Calculated properties

Crystal; Symmetry; System; Method; Remark; Result
BaTl₂; P6₃/mmc, hexagonal; (101̄0) surface, 13.6 Å slab; DFT-LDA; doubtful: it includes the strain energy of another functional's geometry; E_surf 0.99 J/m^2
boron subphosphide; R3̄m, rhombohedral; neutral B monovacancy (next to 5 B and 1 P), 28-site supercell, μ_P at the P-rich limit; r2SCAN meta-GGA; -; E_f 4.81 eV
ordered Mg₀.₅Cd₀.₅Te; R3m, rhombohedral; (112̄0) surface, 11.6 Å slab; PET-OMAD-S (machine-learned potential); -; E_surf 0.30 J/m^2
Y2CSe; R-3m; (11-20) surface, 7.4 Å film; DFT (PBEsol); -; ionization energy 3.36 eV